Simulation summary

| formula | space group | case | functional | result |
|---|---|---|---|---|
| InSn | P-6m2 | Pb substituting for In, 1 in 18 | HSE06 | substitution energy 0.0 eV |
| In2TeS | Pmn21 | - | PBEsol | lowest optical phonon at the zone centre (negative if imaginary) 31.69 cm⁻¹ |
| Ni2AlP | P21/c | (010) surface, 8.2 Å film | r2SCAN | mean distance to the nearest neighbour 2.247 Å; distance between the film's outermost nuclei 7.675 Å; shortest distance between two atoms 2.139 Å |
| La2Ir4AlSn3 | P-4m2 | neutral H interstitial (H_i), supercell of 30 atoms | r2SCAN+rVV10 | density of states within about 0.4 eV of the Fermi level 0.535 states/eV per atom |